Computed values

PBEsol ΔSCF on r2SCAN+rVV10 geometries run on bare wurtzite ZnO(101̄0) surface, surface Zn atom (bonded to 3 O, and to O of the adsorbate; level with the adsorbate-free surface's top heavy atom; Zn-O 1.93 to 2.07 Å, Zn-adsorbate O 1.94 Å) beside reacted HCOOH (split into CHO2 (on Zn) and H (on O)), coverage 0.75 per nm² (remark: other products may be lower) finished: Zn 2p3/2 CLS relative to the substrate component = 0.64 eV